Relaxed structures from a DFT study of W at the coincidence interface of Ir(111) with two sheets of graphene

They can include metastable forms and reference structures, such as a clean host or a free molecule. Learned potentials proposed many of the starting structures, and made any amorphous part.

A periodic cell (C64Ir77W), relaxed in r2SCAN+rVV10 with the first 45 atoms held:
142
Lattice="9.4881 2.3477 0 -6.7772 7.0431 0 0 0 21.2201" pbc="T T T"
C 3.05 2.923 15.639
C 5.421 3.511 15.639
C 4.066 3.901 15.63
C 3.727 5.27 15.639
C 1.017 0.967 15.684
C 3.389 1.554 15.655
C 5.76 2.142 15.655
C 0.678 2.336 15.676
C -0.678 2.728 15.681
C 8.132 2.728 15.684
C 1.695 3.314 15.655
C -1.017 4.097 15.677
C 7.792 4.097 15.676
C -2.373 4.488 15.678
C 6.437 4.489 15.655
C 1.356 4.683 15.658
C 0 5.075 15.678
C 2.372 5.661 15.655
C -2.712 5.858 15.677
C 6.098 5.858 15.658
C -4.067 6.249 15.681
C 4.743 6.248 15.655
C -0.339 6.445 15.677
C -1.695 6.837 15.678
C 2.033 7.031 15.676
C 0.677 7.423 15.681
C -4.405 7.619 15.676
C 4.404 7.618 15.676
C 3.049 8.009 15.684
C -2.033 8.207 15.658
C 0.338 8.793 15.676
C 2.71 9.379 15.696
Ir -1.356 2.334 19.129
Ir 1.353 2.339 19.13
Ir 4.063 2.337 19.133
Ir 6.775 2.333 19.13
Ir -2.71 4.682 19.129
Ir 0 4.686 19.129
Ir 2.712 4.686 19.133
Ir 5.422 4.681 19.133
Ir -4.069 7.033 19.129
Ir -1.358 7.031 19.129
Ir 1.357 7.033 19.129
Ir 4.069 7.032 19.13
Ir 2.71 9.379 19.128
Ir -0.002 1.553 0.078
Ir 2.706 1.555 0.083
Ir 5.421 1.552 0.083
Ir -1.357 3.902 0.077
Ir 1.353 3.904 0.077
Ir 4.067 3.904 0.084
Ir 6.779 3.901 0.078
Ir -2.714 6.248 0.076
Ir -5.424 6.25 0.081
Ir 0 6.25 0.077
Ir 2.71 6.252 0.08
Ir 5.421 6.252 0.077
Ir 1.355 8.598 0.081
Ir 1.352 0.77 2.283
Ir -2.712 3.12 2.278
Ir -0.002 3.12 2.279
Ir 2.709 3.119 2.276
Ir 5.42 3.121 2.276
Ir 8.133 3.119 2.282
Ir -4.069 5.466 2.282
Ir -1.356 5.467 2.278
Ir 1.353 5.469 2.281
Ir 4.065 5.471 2.282
Ir -2.711 7.814 2.275
Ir 0.001 7.813 2.282
Ir 2.71 7.815 2.288
Ir -1.359 2.332 4.51
Ir 1.35 2.329 4.508
Ir 4.065 2.336 4.501
Ir 6.762 2.344 4.481
Ir -2.715 4.686 4.51
Ir 0.002 4.684 4.51
Ir 2.709 4.668 4.481
Ir 5.416 4.69 4.507
Ir -4.054 7.038 4.482
Ir -1.349 7.031 4.508
Ir 1.356 7.03 4.513
Ir 4.064 7.034 4.513
Ir 2.707 9.377 4.514
Ir -0.002 1.555 6.714
Ir 2.712 1.553 6.698
Ir 5.419 1.554 6.699
Ir -1.357 3.9 6.713
Ir 1.362 3.899 6.702
Ir 4.065 3.898 6.699
Ir 6.771 3.894 6.701
Ir -5.435 6.242 6.747
Ir -0.003 6.246 6.715
Ir 5.423 6.247 6.714
Ir -2.714 6.255 6.703
Ir 2.713 6.26 6.747
Ir 1.363 8.586 6.747
Ir 1.353 0.772 8.883
Ir -2.721 3.14 8.887
Ir -0.01 3.099 8.886
Ir 2.726 3.141 8.879
Ir 5.434 3.096 8.878
Ir 8.153 3.129 8.886
Ir -4.072 5.441 8.89
Ir -1.334 5.466 8.888
Ir 1.334 5.48 8.89
Ir 4.067 5.465 8.887
Ir -2.743 7.812 8.878
Ir -0.006 7.815 8.886
W 2.705 7.813 8.852
C 4.757 1.224 12.336
C 4.419 2.593 12.33
C 3.062 2.985 12.329
C -2.02 3.179 12.347
C -3.376 3.571 12.339
C 5.435 3.571 12.332
C 0.351 3.767 12.347
C -1.004 4.157 12.345
C 2.724 4.354 12.331
C 1.369 4.745 12.338
C -3.714 4.942 12.346
C 5.097 4.941 12.332
C 3.741 5.332 12.331
C -1.342 5.528 12.334
C -2.698 5.92 12.344
C 1.03 6.115 12.345
C -0.325 6.506 12.344
C -3.037 7.289 12.344
C -0.663 7.875 12.345
C 0.014 0.051 12.394
C 2.385 0.638 12.365
C -0.326 1.419 12.384
C -1.681 1.809 12.367
C 7.13 1.811 12.365
C 2.045 2.006 12.355
C 0.69 2.397 12.366
C 6.791 3.179 12.358
C -5.069 5.334 12.367
C -5.408 6.703 12.384
C 3.403 6.703 12.355
C 2.047 7.094 12.36
C 1.709 8.463 12.379

A slab (C64Ir77W), relaxed in r2SCAN+rVV10 with the first 45 atoms held:
142
Lattice="9.4881 2.3477 0 -6.7772 7.0431 0 0 0 30.78" pbc="T T F"
C 3.389 1.554 9.831
C 5.76 2.142 9.831
C 3.05 2.923 9.815
C 1.695 3.314 9.831
C 5.421 3.511 9.815
C 4.066 3.901 9.806
C 6.437 4.489 9.831
C 1.356 4.683 9.834
C 3.727 5.27 9.815
C 2.372 5.661 9.831
C 6.098 5.858 9.834
C 4.743 6.248 9.831
C -2.033 8.207 9.834
C 1.017 0.967 9.86
C 0.678 2.336 9.852
C -0.678 2.728 9.856
C 8.132 2.728 9.86
C -1.017 4.097 9.853
C 7.792 4.097 9.852
C -2.373 4.488 9.854
C 0 5.075 9.854
C -2.712 5.858 9.853
C -4.067 6.249 9.856
C -0.339 6.445 9.853
C -1.695 6.837 9.854
C 2.033 7.031 9.852
C 0.677 7.423 9.856
C -4.405 7.619 9.852
C 4.404 7.618 9.852
C 3.049 8.009 9.86
C 0.338 8.793 9.852
C 2.71 9.379 9.871
Ir -1.356 2.334 13.305
Ir 1.353 2.339 13.306
Ir 4.063 2.337 13.309
Ir 6.775 2.333 13.306
Ir -2.71 4.682 13.305
Ir 0 4.686 13.305
Ir 2.712 4.686 13.309
Ir 5.422 4.681 13.309
Ir -4.069 7.033 13.305
Ir -1.358 7.031 13.305
Ir 1.357 7.033 13.305
Ir 4.069 7.032 13.306
Ir 2.71 9.379 13.304
C -0.303 1.287 6.484
C 2.069 1.874 6.48
C 0.713 2.265 6.482
C 4.441 2.461 6.476
C 3.086 2.852 6.476
C -1.998 3.048 6.482
C 6.813 3.048 6.48
C 5.458 3.439 6.477
C 0.375 3.635 6.482
C -0.981 4.026 6.483
C 7.83 4.026 6.482
C 2.747 4.222 6.476
C 1.391 4.613 6.479
C -3.692 4.809 6.481
C 5.119 4.809 6.476
C 3.763 5.2 6.476
C -1.32 5.396 6.483
C -2.675 5.787 6.483
C 6.135 5.787 6.48
C 1.052 5.982 6.481
C -0.303 6.374 6.483
C -5.386 6.569 6.484
C 3.424 6.569 6.48
C 2.069 6.96 6.482
C -3.014 7.156 6.482
C -4.37 7.547 6.482
C 4.441 7.547 6.482
C -0.642 7.743 6.481
C -1.997 8.134 6.48
C 1.73 8.33 6.484
C 0.375 8.721 6.482
C 2.747 9.308 6.485
Ir -0.003 1.554 15.475
Ir 2.712 1.554 15.478
Ir 5.424 1.552 15.475
Ir -1.356 3.902 15.476
Ir 1.354 3.901 15.477
Ir 4.066 3.904 15.479
Ir 6.78 3.901 15.476
Ir -5.423 6.249 15.475
Ir -2.711 6.25 15.476
Ir -0.001 6.252 15.474
Ir 2.713 6.254 15.475
Ir 5.423 6.251 15.477
Ir 1.356 8.598 15.479
Ir 1.365 0.781 17.664
Ir -2.711 3.118 17.679
Ir -0.003 3.12 17.681
Ir 2.711 3.121 17.683
Ir 5.411 3.126 17.663
Ir 8.132 3.117 17.681
Ir -4.069 5.47 17.679
Ir -1.353 5.471 17.678
Ir 1.357 5.457 17.663
Ir 4.066 5.472 17.681
Ir -2.708 7.815 17.681
Ir 0.004 7.817 17.68
Ir 2.709 7.819 17.681
Ir -1.354 2.334 19.903
Ir 1.355 2.34 19.909
Ir 4.066 2.334 19.909
Ir 6.788 2.332 19.908
Ir -2.71 4.684 19.909
Ir 0.002 4.685 19.91
Ir 2.716 4.685 19.909
Ir 5.422 4.683 19.911
Ir -4.066 7.033 19.911
Ir -1.353 7.033 19.903
Ir 1.356 7.043 19.908
Ir 4.065 7.034 19.903
Ir 2.703 9.374 19.909
Ir -0.006 1.532 22.107
Ir 2.685 1.554 22.108
Ir 5.447 1.563 22.107
Ir -1.363 3.877 22.104
Ir 1.368 3.928 22.107
Ir 4.083 3.882 22.108
Ir 6.795 3.882 22.106
Ir -5.447 6.247 22.107
Ir -2.683 6.256 22.104
Ir 0.011 6.275 22.107
Ir 2.694 6.269 22.107
Ir 5.405 6.271 22.104
W 1.357 8.599 22.18
Ir 1.353 0.774 24.288
Ir -2.72 3.136 24.267
Ir 0.005 3.138 24.262
Ir 2.712 3.122 24.265
Ir 5.427 3.12 24.288
Ir 8.135 3.102 24.297
Ir -4.047 5.473 24.268
Ir -1.361 5.453 24.267
Ir 1.358 5.474 24.288
Ir 4.081 5.46 24.262
Ir -2.724 7.811 24.262
Ir 0.018 7.829 24.296
Ir 2.695 7.827 24.297

A slab (C64Ir78W), relaxed in r2SCAN+rVV10 with the first 45 atoms held:
143
Lattice="9.4881 2.3477 0 -6.7772 7.0431 0 0 0 30.78" pbc="T T F"
C 3.389 1.554 9.831
C 5.76 2.142 9.831
C 3.05 2.923 9.815
C 1.695 3.314 9.831
C 5.421 3.511 9.815
C 4.066 3.901 9.806
C 6.437 4.489 9.831
C 1.356 4.683 9.834
C 3.727 5.27 9.815
C 2.372 5.661 9.831
C 6.098 5.858 9.834
C 4.743 6.248 9.831
C -2.033 8.207 9.834
C 1.017 0.967 9.86
C 0.678 2.336 9.852
C -0.678 2.728 9.856
C 8.132 2.728 9.86
C -1.017 4.097 9.853
C 7.792 4.097 9.852
C -2.373 4.488 9.854
C 0 5.075 9.854
C -2.712 5.858 9.853
C -4.067 6.249 9.856
C -0.339 6.445 9.853
C -1.695 6.837 9.854
C 2.033 7.031 9.852
C 0.677 7.423 9.856
C -4.405 7.619 9.852
C 4.404 7.618 9.852
C 3.049 8.009 9.86
C 0.338 8.793 9.852
C 2.71 9.379 9.871
Ir -1.356 2.334 13.305
Ir 1.353 2.339 13.306
Ir 4.063 2.337 13.309
Ir 6.775 2.333 13.306
Ir -2.71 4.682 13.305
Ir 0 4.686 13.305
Ir 2.712 4.686 13.309
Ir 5.422 4.681 13.309
Ir -4.069 7.033 13.305
Ir -1.358 7.031 13.305
Ir 1.357 7.033 13.305
Ir 4.069 7.032 13.306
Ir 2.71 9.379 13.304
W -4.093 6.247 4.862
C 2.343 0.584 6.543
C 4.735 1.177 6.493
C -0.372 1.355 6.49
C 2.001 1.966 6.49
C 0.653 2.34 6.486
C 9.438 2.341 6.498
C 4.385 2.532 6.482
C 3.019 2.925 6.48
C -2.062 3.111 6.488
C 6.751 3.117 6.48
C 5.397 3.507 6.477
C 0.314 3.705 6.478
C -1.037 4.096 6.487
C 7.766 4.093 6.483
C 2.682 4.291 6.473
C 1.329 4.682 6.474
C -3.751 4.866 6.546
C 5.061 4.873 6.482
C 3.695 5.267 6.48
C -1.359 5.458 6.494
C 6.079 5.832 6.493
C -2.727 5.853 6.545
C 0.991 6.049 6.478
C -0.361 6.438 6.487
C -5.46 6.641 6.548
C 3.345 6.622 6.49
C 2.005 7.023 6.486
C -3.068 7.233 6.547
C 4.37 7.609 6.544
C -0.703 7.818 6.488
C 1.663 8.404 6.49
C 0.312 8.793 6.483
Ir 0 1.554 15.477
Ir 2.71 1.554 15.477
Ir 5.422 1.554 15.477
Ir -1.355 3.902 15.476
Ir 1.355 3.902 15.477
Ir 4.066 3.902 15.478
Ir 6.778 3.902 15.477
Ir -2.712 6.25 15.476
Ir -5.422 6.25 15.477
Ir 0 6.251 15.476
Ir 2.711 6.251 15.477
Ir 5.422 6.25 15.476
Ir 1.356 8.598 15.477
Ir 1.355 0.773 17.679
Ir -2.711 3.121 17.678
Ir -0.001 3.121 17.678
Ir 2.71 3.121 17.678
Ir 5.422 3.121 17.678
Ir 8.132 3.121 17.679
Ir -4.067 5.469 17.678
Ir -1.356 5.469 17.677
Ir 1.355 5.469 17.678
Ir 4.066 5.469 17.678
Ir -2.711 7.816 17.678
Ir 0 7.816 17.678
Ir 2.711 7.816 17.679
Ir -1.354 2.336 19.904
Ir 1.356 2.337 19.904
Ir 4.067 2.336 19.904
Ir 6.778 2.336 19.904
Ir -2.71 4.684 19.904
Ir 0.001 4.684 19.904
Ir 2.712 4.684 19.904
Ir 5.423 4.684 19.904
Ir -4.065 7.032 19.904
Ir -1.354 7.032 19.904
Ir 1.357 7.032 19.904
Ir 4.068 7.032 19.904
Ir 2.712 9.38 19.905
Ir 0.001 1.555 22.108
Ir 2.712 1.555 22.108
Ir 5.422 1.555 22.107
Ir -1.355 3.903 22.107
Ir 1.356 3.903 22.107
Ir 4.067 3.903 22.107
Ir 6.778 3.903 22.108
Ir -5.421 6.25 22.108
Ir -2.71 6.25 22.107
Ir 0 6.25 22.107
Ir 2.711 6.25 22.107
Ir 5.422 6.25 22.107
Ir 1.356 8.598 22.108
Ir 1.357 0.774 24.275
Ir -2.709 3.121 24.275
Ir 0.001 3.121 24.275
Ir 2.712 3.121 24.275
Ir 5.423 3.121 24.275
Ir 8.134 3.121 24.275
Ir -4.065 5.469 24.275
Ir -1.354 5.469 24.276
Ir 1.357 5.469 24.275
Ir 4.068 5.469 24.275
Ir -2.709 7.817 24.275
Ir 0.001 7.817 24.275
Ir 2.712 7.817 24.275

A slab (C64Ir78W, net moment 5.7 μB), relaxed in r2SCAN+rVV10 with the first 45 atoms held:
143
Lattice="9.4881 2.3477 0 -6.7772 7.0431 0 0 0 30.78" pbc="T T F"
C 3.389 1.554 9.831
C 5.76 2.142 9.831
C 3.05 2.923 9.815
C 1.695 3.314 9.831
C 5.421 3.511 9.815
C 4.066 3.901 9.806
C 6.437 4.489 9.831
C 1.356 4.683 9.834
C 3.727 5.27 9.815
C 2.372 5.661 9.831
C 6.098 5.858 9.834
C 4.743 6.248 9.831
C -2.033 8.207 9.834
C 1.017 0.967 9.86
C 0.678 2.336 9.852
C -0.678 2.728 9.856
C 8.132 2.728 9.86
C -1.017 4.097 9.853
C 7.792 4.097 9.852
C -2.373 4.488 9.854
C 0 5.075 9.854
C -2.712 5.858 9.853
C -4.067 6.249 9.856
C -0.339 6.445 9.853
C -1.695 6.837 9.854
C 2.033 7.031 9.852
C 0.677 7.423 9.856
C -4.405 7.619 9.852
C 4.404 7.618 9.852
C 3.049 8.009 9.86
C 0.338 8.793 9.852
C 2.71 9.379 9.871
Ir -1.356 2.334 13.305
Ir 1.353 2.339 13.306
Ir 4.063 2.337 13.309
Ir 6.775 2.333 13.306
Ir -2.71 4.682 13.305
Ir 0 4.686 13.305
Ir 2.712 4.686 13.309
Ir 5.422 4.681 13.309
Ir -4.069 7.033 13.305
Ir -1.358 7.031 13.305
Ir 1.357 7.033 13.305
Ir 4.069 7.032 13.306
Ir 2.71 9.379 13.304
W -4.924 7.089 4.158
C -5.424 6.609 6.445
C -4.396 7.599 6.446
C -0.341 1.335 6.5
C 2.036 1.931 6.48
C 0.679 2.316 6.499
C 4.41 2.507 6.487
C 3.055 2.901 6.487
C -2.029 3.093 6.508
C 6.78 3.092 6.499
C 5.425 3.484 6.493
C 0.342 3.682 6.505
C -1.014 4.07 6.51
C 7.795 4.072 6.506
C 2.714 4.269 6.493
C 1.36 4.659 6.499
C -3.721 4.848 6.498
C 5.086 4.853 6.495
C 3.732 5.243 6.494
C -1.35 5.44 6.507
C -2.701 5.829 6.5
C 6.104 5.83 6.503
C 1.021 6.028 6.498
C -0.334 6.42 6.502
C 3.391 6.61 6.49
C 2.035 7.004 6.493
C -3.034 7.2 6.482
C 4.41 7.58 6.482
C -0.672 7.787 6.499
C -2.025 8.181 6.491
C 1.694 8.374 6.495
C 0.341 8.767 6.5
C 2.702 9.355 6.485
Ir 0 1.554 15.477
Ir 2.71 1.554 15.477
Ir 5.422 1.554 15.477
Ir -1.355 3.902 15.476
Ir 1.355 3.902 15.477
Ir 4.067 3.902 15.478
Ir 6.778 3.902 15.477
Ir -2.711 6.25 15.476
Ir -5.422 6.25 15.477
Ir 0 6.251 15.476
Ir 2.711 6.251 15.477
Ir 5.422 6.25 15.477
Ir 1.356 8.598 15.477
Ir 1.355 0.773 17.679
Ir -2.711 3.121 17.678
Ir 0 3.121 17.678
Ir 2.711 3.121 17.678
Ir 5.422 3.121 17.678
Ir 8.133 3.121 17.679
Ir -4.066 5.469 17.678
Ir -1.356 5.469 17.677
Ir 1.355 5.469 17.678
Ir 4.066 5.469 17.678
Ir -2.711 7.816 17.678
Ir 0 7.816 17.678
Ir 2.711 7.816 17.679
Ir -1.354 2.337 19.904
Ir 1.357 2.337 19.904
Ir 4.068 2.336 19.904
Ir 6.779 2.336 19.904
Ir -2.709 4.684 19.904
Ir 0.001 4.684 19.904
Ir 2.712 4.684 19.904
Ir 5.423 4.684 19.904
Ir -4.065 7.032 19.904
Ir -1.354 7.032 19.904
Ir 1.357 7.032 19.904
Ir 4.068 7.032 19.904
Ir 2.712 9.38 19.905
Ir 0.001 1.555 22.108
Ir 2.712 1.555 22.108
Ir 5.423 1.555 22.108
Ir -1.355 3.903 22.108
Ir 1.356 3.903 22.108
Ir 4.067 3.903 22.108
Ir 6.778 3.903 22.108
Ir -5.421 6.25 22.108
Ir -2.71 6.25 22.108
Ir 0.001 6.25 22.108
Ir 2.712 6.25 22.108
Ir 5.423 6.25 22.108
Ir 1.356 8.598 22.108
Ir 1.357 0.774 24.276
Ir -2.709 3.121 24.276
Ir 0.002 3.122 24.276
Ir 2.713 3.122 24.276
Ir 5.424 3.121 24.276
Ir 8.134 3.122 24.276
Ir -4.065 5.469 24.276
Ir -1.354 5.469 24.276
Ir 1.357 5.469 24.276
Ir 4.068 5.469 24.276
Ir -2.709 7.817 24.276
Ir 0.002 7.817 24.276
Ir 2.713 7.817 24.276
